First-principles data

WC gives IrCu<sub>3</sub>Al<sub>6</sub> in No. 156 (remark: doubtful: it includes the strain energy of another functional's geometry) a ΔE<sub>f</sub> of -0.40 eV/atom.
SevenNet-l3i5 (machine-learned potential) predicts that V<sub>5</sub>CuFe<sub>4</sub> in No. 123 (remark: doubtful: it relaxed to a cell whose proportions differ from the given one's by over 8%) has a second-order elastic constant C<sub>44</sub> of 45.46 GPa, a polycrystalline Poisson's ratio ν (Hill average) of 0.394, an aggregate compressional wave velocity V<sub>P</sub> of 5.445 km/s, an aggregate shear-wave velocity V<sub>S</sub> of 2.273 km/s and a Debye temperature from elastic wave velocities of 332.5 K.
r2SCAN gives BaMg<sub>2</sub>Cu<sub>3</sub> in No. 123 a D(E) averaged from about 0.2 eV below to about 0.2 eV above E<sub>F</sub> of 0.487 states/eV per atom.
r²SCAN-L gives CaCu<sub>2</sub>Sn<sub>2</sub> in No. 63 a ΔE<sub>f</sub> of -0.27 eV/atom.
r2SCAN gives ScAg<sub>2</sub>O<sub>4</sub> in No. 88 (-1.5% axial strain in the [001] direction) a total energy per atom referenced to zero strain of 1.715 meV atom⁻¹ and a uniaxial stress (tension positive) of -3.145 GPa.
SevenNet-0 (machine-learned potential) predicts that Ni<sub>4</sub>CuAl<sub>3</sub> in No. 47 has a mean atomic volume of 11.8 Å³ per atom.
r2SCAN predicts that CrTiCl<sub>5</sub> in No. 71 has a calculated E<sub>gap</sub> of 0.00 eV.
SCAN gives LaF<sub>3</sub> in No. 194 a direction-averaged hole mass m<sub>h</sub> (harmonic mean) of 1.310 m₀.